PBEsol with a finer k-mesh on r2SCAN+rVV10 geometries run on short-circuited Ru(0001)/wurtzite AlN(0001)/Ru(0001) capacitor, 8 cation planes thick, hcp Ru strained to fit the film, abrupt single-domain model, with 1/3 N removed for each outermost cation at its top interface, polarized toward the top interface (remark: not checked against measurements; includes any change in the interface's reconstruction) finished: energy change from the stoichiometric interface (relative to N2 at 0 K, uncorrected) = 3.08 eV per N removed